BaY2S4 (Pnma): theory against experiment

### Density
| source | value | notes |
|---|---|---|
| r2SCAN | 4.07 g/cm³ | calculated |
| HSEsol | 4.22 g/cm³ | calculated |
| HSE06 | 4.1 g/cm³ | calculated |
| r²SCAN+rVV10 | 4.13 g/cm³ | calculated |
| experiment | 4.03 g/cm³ | CaFe2O4 type, X-ray density |